the study of a defect (r2SCAN+rVV10, against HSE06's band edges) run on tetragonal Sr4Bi2O (strontium bismuth oxide) (space group I4mm), Cd at an interstitial site finished: mid-gap defect formation energy in the most favourable chemical-potential limit = 1.14 eV, interstitial formation energy at mid-gap (elemental reference) = 1.11 eV
HSE06 hybrid DFT run on BSe (space group R-3m) finished: calculated bandgap = 2.64 eV
r2SCAN meta-GGA run on gray antimony (Sb) finished: density ρ = 6.40 g cm⁻³, energy above the convex hull of competing phases = -1 meV/atom, cohesion energy = 2.55 eV atom⁻¹, density of states at the Fermi level = 0.07 per eV per atom [experiment: density = 6691 kg/m³ (293 K), cohesive energy = 262 kJ/mol (heat of atomization)]
HSE06 hybrid DFT run on tetragonal AuInI4 (gold indium iodide) (space group I-4) finished: calculated smallest direct gap = 2.38 eV, bandgap calculated with spin–orbit coupling (SOC) = 2.07 eV
HSE06, as a correction to r2SCAN+rVV10 run on rhombohedral KLaTe2 (potassium lanthanum telluride) (space group R-3m), (10-14) facet finished: ionisation energy calculated with HSE06 = 5.04 eV, electron affinity χ of the lowest-energy surface calculated with HSE06 = 2.96 eV
RPBE run on CuAuSn (space group I4/mmm), (001) surface (remark: on (001), next to Au and Sn) finished: dissociative adsorption barrier of gas-phase O2 (RPBE) = 0.50 eV, dissociation barrier of adsorbed O2 (RPBE) = 0.59 eV, RPBE transition-state energy for O2 dissociation = 0.50 eV, dissociative chemisorption energy of O2 with fragments on neighbouring sites at the RPBE level = -1.33 eV
HSE06 hybrid DFT run on YAg16In7B8S32 (space group I-4) finished: bandgap calculated with spin–orbit coupling (SOC) = 2.19 eV, density ρ = 4.73 g cm⁻³, energy above the convex hull of competing phases = 46 meV/atom
r2SCAN meta-GGA run on Ho2Al3 (space group Fdd2), (120) surface finished: specific surface energy = 1.27 J/m^2
HSE06 hybrid DFT run on zinc-blende BeO finished: calculated bandgap = 8.67 eV [experiment: BeO (P63mc): band gap = 10.6 eV]
HSE06 hybrid DFT run on rhombohedral Al4C3 (space group R-3m) finished: smallest HSE06 direct gap between the first and second conduction bands near the band edge (up to 5 eV) = 1.49 eV
G0W0@r2SCAN run on sodalite-type Al6Ca4O13 finished: offset of the lowest direct bandgap above the fundamental bandgap in one-shot GW before excitonic corrections = 0.00 eV
r2SCAN meta-GGA run on hexagonal Mn2SbTe (space group P-6m2) (remark: the magnetic order is undecided) finished: magnetic moment = 0.00 μB per atom
r2SCAN meta-GGA run on tetragonal HfZrCo4B4 (hafnium zirconium cobalt boride) (space group P4/mmm) finished: volume per atom = 10.1 Å³/atom
evGW0 from r2SCAN run on β-HfNBr finished: Eg^dir (evGW₀) = 3.81 eV
r2SCAN meta-GGA run on tetragonal Bi2PdO4 (bismuth palladium oxide) (space group P4/ncc) finished: K0 = 55 GPa
r2SCAN, from the Fermi surface run on tetragonal ReMnIr6 intermetallic (space group P4/mmm) finished: mean plasma energy ħω_p = 5.11 eV
r2SCAN meta-GGA run on orthorhombic Rh5PbSb3 (rhodium lead antimonide) (space group Cmcm) finished: formation energy from the elements = -0.29 eV atom⁻¹
r2SCAN meta-GGA run on HgPb26 (space group Fm-3m), (100) surface finished: specific surface energy = 0.31 J/m^2
an optimally tuned hybrid with spin-orbit coupling run on orthorhombic AlNbCl8 (aluminum niobium chloride) (space group Cmcm) finished: calculated bandgap = 5.24 eV
HISS run on tetragonal GaAgS2 finished: HISS-predicted energy gap = 2.79 eV, calculated smallest vertical gap relative to the band gap Eg, both from HISS = 0.00 eV [experiment: band gap = 2.69 eV (chalcopyrite, 300 K, direct)]
r2SCAN meta-GGA run on rhombohedral Na3Pd4H9 (sodium palladium hydride) (space group R-3m) finished: rigidity modulus = 27 GPa, elastic modulus = 73 GPa
r2SCAN meta-GGA run on Ta16GeC8As7 (space group P-6m2) finished: formation energy from the elements = -0.65 eV atom⁻¹
r2SCAN meta-GGA run on tetragonal Pd8In2Te (palladium indium telluride) (space group P4/mmm), neutral In vacancy, In-rich finished: formation energy E_f = 3.29 eV
r2SCAN meta-GGA run on cubic Na3Ir4Ge4 (sodium iridium germanide) (space group I-43m) finished: magnetic moment = 0.00 μB per atom